First-principles data

compound, system, method, Bader charge of the reacting Sb atom at the transition state [e], Bader charge of the reacting Ga atom at the transition state [e], Bader charge of the reacting S atom at the transition state [e], Bader charge of the reacting H atom at the transition state [e]
unpassivated clean GaSb(110) surface, "reaction H2S(g) → SH* + H* (dissociative adsorption; SH goes to the Ga atom and H to the Sb atom) at two bonded surface atoms (bare Ga and bare Sb), 1.58 nm² surface cell", r2SCAN+rVV10, -0.24, 0.54, -0.34, -0.02